## HfCl4 on Si(100)-(2×1) bearing an OH–H pair on every dimer in the same-side (non-alternating) arrangement along the row, associative (non-dissociative) adsorption at 0.85 nm⁻²
rev-vdW-DF2//r²SCAN+rVV10 results
remark: not checked against measurements
adsorption energy (negative if bound): -1.05 eV

## HF adsorbed on a free monolayer of WS2, coverage 0.72 per nm², intact
RPBE-D3//r²SCAN+rVV10 results
remark: not checked against measurements
adsorption energy (negative if bound): -0.15 eV

## AlCl3 adsorbed on bare hexagonal La2O3(0001), associative (non-dissociative) adsorption at 0.83 nm⁻²
ωB97M-V//r²SCAN+rVV10 results
remark: not checked against measurements; counts from the monomer, though the vapour can be largely dimers
adsorption energy (negative if bound): -3.63 eV

## Mo(NtBu)2(NMe2)2 adsorbed on bare Cu(111), coverage 0.67 per nm², intact
r²SCAN+rVV10 results
remark: this method missed its lab check
adsorption energy (negative if bound): -1.97 eV

## atomic S adsorbed on amorphous Al2O3 with 7.2 OH per nm², coverage 0.90 per nm²
HSE06-D3//r²SCAN+rVV10 results
remark: not checked against measurements; one small patch, and a learned potential made the glass; the surface is metastable, as it has a lower form; at best metastable, as a reacted form is lower in r2SCAN+rVV10
adsorption energy (negative if bound): -1.58 eV

## AlMe2(OiPr) adsorbed on hydroxylated monoclinic HfO2(-111), with 2.3 terminal OH and 2.3 bridging OH per nm², coverage 0.76 per nm², intact
RPBE-D3//r²SCAN+rVV10 results
remark: not checked against measurements; counts from the monomer, though the vapour can be largely dimers
adsorption energy (negative if bound): -2.45 eV

## TiBr4 on Al-terminated γ-TiAl(110)
optB88-vdW//rev-vdW-DF2 results
remark: the same calculation in rev-vdW-DF2 missed its lab check
adsorption energy (negative if bound): -2.42 eV
formation energy (against Ti(s), HBr(g) and H2(g)): -7.58 eV

## (3-aminopropyl)triethoxysilane adsorbed on W(110), with half a layer of O in threefold hollows (2×1), coverage 0.59 per nm², intact
r²SCAN+rVV10 results
remark: not checked against measurements
adsorption energy (negative if bound): -2.24 eV

## iPrNH2 adsorbed on α-cristobalite SiO2(101) with 4.9 single silanols per nm², associative (non-dissociative) adsorption at 0.61 nm⁻²
HSE06-D3//r²SCAN+rVV10 results
remark: the same calculation in r2SCAN+rVV10 missed its lab check
adsorption energy (negative if bound): -1.01 eV

## SiCl4 on β-Si3N4(0001) with 6.0 Cl and 6.0 NH per nm², associative (non-dissociative) adsorption at 0.67 nm⁻²
r²SCAN+rVV10 results
remark: not checked against measurements
adsorption energy (negative if bound): -0.31 eV

## AlHF2 adsorbed on the (100) facet of RuAl with Al as the terminating layer
rev-vdW-DF2 results
remark: this method missed its lab check
adsorption energy (negative if bound): -2.43 eV
formation energy (against Al(s), HF(g) and H2(g)): -4.64 eV

## Si2Cl6 adsorbed on monolayer MoS2 (freestanding), associative (non-dissociative) adsorption at 0.72 nm⁻²
rev-vdW-DF2//r²SCAN+rVV10 results
remark: not checked against measurements
adsorption energy (negative if bound): -0.46 eV

## CH3COOH adsorbed on bare Ni(111), associative (non-dissociative) adsorption at 1.20 nm⁻²
rev-vdW-DF2 results
remark: the same calculation in r2SCAN+rVV10 missed its lab check
adsorption energy (negative if bound): -0.75 eV

## TiBr4-adsorbed hydroxylated m-ZrO2 (-111) surface, 4.5 bridging OH groups/nm², associative (non-dissociative) adsorption at 0.75 nm⁻²
rev-vdW-DF2//r²SCAN+rVV10 results
remark: not checked against measurements; a bond of the surface opens
adsorption energy (negative if bound): -2.26 eV

## trimethyl(pyrrolidino)silane adsorbed on bare Cu2O(111), associative (non-dissociative) adsorption at 0.81 nm⁻²
ωB97M-V//r²SCAN+rVV10 results
remark: not checked against measurements
adsorption energy (negative if bound): -1.63 eV

## cyclic adsorbate cyclo[CH2CH2CH2CHCH] on a Mo(321) slab
rev-vdW-DF2 results
remark: this method missed its lab check
adsorption energy (negative if bound): -1.89 eV
formation energy (against CH4(g) and H2(g)): 2.92 eV

## O adatom on clean In0.5Ga0.5As(110), θ = 0.69 nm⁻²
ωB97M-V//r²SCAN+rVV10 results
remark: the same calculation in r2SCAN+rVV10 missed its lab check; the alloy is an ordered stand-in; a bond of the surface opens
adsorption energy (negative if bound): -4.48 eV
adsorption energy (against half a free O2 molecule): -1.81 eV

## BCl3 adsorbate on bixbyite In2O3(111) bearing 3.4 bridging F per nm² from fluorination, associative (non-dissociative) adsorption at 0.56 nm⁻²
rev-vdW-DF2//r²SCAN+rVV10 results
remark: not checked against measurements
adsorption energy (negative if bound): -1.81 eV

## NH3 on the clean rutile GeO2(110) surface, associative (non-dissociative) adsorption at 0.93 nm⁻²
HSE06-D3//r²SCAN+rVV10 results
remark: depends on the slab's thickness
adsorption energy (negative if bound): -1.92 eV

## SiH4 adsorbed on bare zinc-blende ZnS(110), associative (non-dissociative) adsorption at 0.82 nm⁻²
r²SCAN+rVV10 results
remark: this method missed its lab check
adsorption energy (negative if bound): -0.39 eV

## MeNH2 adsorbed on TiN(111), with a full layer of NH in the places of the next N, associative (non-dissociative) adsorption at 1.08 nm⁻²
RPA@PBEsol//r²SCAN+rVV10 results
remark: not checked against measurements; an idealized termination
adsorption energy (negative if bound): -0.24 eV

## AlCl3 on hydroxylated wurtzite-phase ZnO(0001) carrying 5.6 μ-OH groups per nm², associative (non-dissociative) adsorption at 0.92 nm⁻²
r²SCAN+rVV10 results
remark: not checked against measurements; partly dissociated, with a bond stretched by over 18%; the slab has an unscreened polarization field; counts from the monomer, though the vapour can be largely dimers; at best metastable, as a reacted form is lower in r2SCAN+rVV10; a bond of the surface opens
adsorption energy (negative if bound): -3.95 eV

## TiCl4 on H-covered Co(0001) (θ_H = 1 ML, fcc hollows), associative (non-dissociative) adsorption at 1.19 nm⁻²
rev-vdW-DF2 results
remark: not checked against measurements
adsorption energy (negative if bound): -0.41 eV

## CoCp2 adsorbed on hydroxylated anatase TiO2(001), with 4.7 terminal OH per nm², associative (non-dissociative) adsorption at 0.78 nm⁻²
rev-vdW-DF2//r²SCAN+rVV10 results
remark: not checked against measurements; the gap nearly closes, so it's sensitive to the cell and method; the real surface's reconstruction is left out
adsorption energy (negative if bound): -1.28 eV